MACE-MPA-0 (machine-learned potential) predicts that a neutral Bi vacancy in MgIn2Bi (P4/mmm) (32-atom cell, from the pure elements) (remark: doubtful: it relaxed to a cell whose proportions differ from the given one's by over 8%) has a defect formation energy of 0.65 eV.
hybrid DFT (HSE06) gives the point defect V_Sn^0 in Pt9Sn2Bi (P4/mmm) (24-atom cell, from the pure elements) (remark: doubtful: it includes the strain energy of another functional's geometry) a defect formation energy of 2.68 eV.
PET-OMat-S (machine-learned potential) predicts that a neutral Sn-on-Al antisite (site 2 of 2) in Hf12Al3Sn (P4/mmm) (32-atom cell, from the pure elements) has a defect formation energy of 0.00 eV.
OFR2 predicts that the point defect V_As^0 (site 2 of 2) in Ga5NAs4 (Imm2) (30-atom cell, from the pure elements) (remark: doubtful: it includes the strain energy of another functional's geometry) has a defect formation energy of 2.90 eV.
r2SCAN+D3(BJ) predicts that the point defect V_Ga^0 in digallium pentatelluride (C2/m) (35-atom cell, Te-rich) has a defect formation energy of 1.54 eV.
vdW-DF-cx predicts that a neutral Sc vacancy in Sc2Cu2Bi (P4/mbm) (30-atom cell, from the pure elements) (remark: doubtful: it includes the strain energy of another functional's geometry) has a defect formation energy of 3.22 eV.
vdW-DF2 gives the point defect V_Al^0 (site 1 of 8) in Al8P2As3Sb3 (Cm) (32-atom cell, from the pure elements) (remark: doubtful: it includes the strain energy of another functional's geometry) a defect formation energy of 2.24 eV.
SOGGA gives the point defect Ni_Rh^0 in Ba2RhNi (R3m) (28-atom cell, from the pure elements) (remark: doubtful: it includes the strain energy of another functional's geometry) a defect formation energy of 0.48 eV.
DFT (r2SCAN) gives the point defect Co_Al^0 (12-fold site) in TiCo2Al5 (I4/mmm) (32-atom cell, from the pure elements) a defect formation energy of 0.83 eV.
PET-OMat-S (machine-learned potential) predicts that the point defect V_Au^0 (site 5 of 5) in PtAu15 (P-6m2) (32-atom cell, Pt-rich) has a defect formation energy of 0.40 eV.
SOGGA11 predicts that the point defect Si_Mo^0 (15-fold site) in Mo9NiSi6 (C2) (32-atom cell, from the pure elements) (remark: doubtful: it includes the strain energy of another functional's geometry) has a defect formation energy of 1.50 eV.
SevenNet-l3i5 (machine-learned potential) predicts that a neutral La vacancy in LaPt4Zn (F-43m) (24-atom cell, from the pure elements) has a defect formation energy of 2.90 eV.
r2SCAN+D3(BJ)-ATM gives the point defect V_S^0 (site 8 of 10) in ordered W0.8Mo0.2S2 (R3m) (45-atom cell, from the pure elements) a defect formation energy of 3.45 eV.
hybrid DFT (HSE06) gives the point defect V_Sr^0 in SrIn2N2 (P63/mmc) (40-atom cell, from the pure elements) (remark: doubtful: it includes the strain energy of another functional's geometry) a defect formation energy of 5.41 eV.
MACE-MPA-0 (machine-learned potential) predicts that the point defect Sb_In^0 (site 3 of 6) in In6P2As3Sb (P3m1) (36-atom cell, from the pure elements) has a defect formation energy of 0.10 eV.
MACE-MPA-0 (machine-learned potential) gives the point defect V_O^0 (3-fold site) in indium arsenate (Cmcm) (36-atom cell, from the pure elements) a defect formation energy of 2.92 eV.